Computed values

## HfO2:Ti with a 3-fold V_O beside the dopant (Δμ(O) = −3.9 eV)
VASP (PBEsol, Makov-Payne) results
remark: Fermi level 2 eV below the conduction edge
ΔE_form: 0.716 eV